According to r2SCAN molecular dynamics, the recoil ejection of I from the surface of slab of Si(100)-(2×1) with each dimer atom capped by one H and 3.4 caps per nm² subsequently exchanged for I (kick along the outward normal to the I atom, which has 1 I-Si bond to the surface and is outermost, 1.18 nm² cell at 0 K, one trajectory after a recoil of 4.355 eV) has a height gained by the iodine atom after 20.59 fs of 0.51 Å, a height gained by the iodine atom after 42.59 fs of 1.00 Å, a height gained by the iodine atom after 71.19 fs of 1.53 Å, a height gained by the iodine atom after 106.39 fs of 2.02 Å and a height gained by the iodine atom after 152.59 fs of 2.50 Å.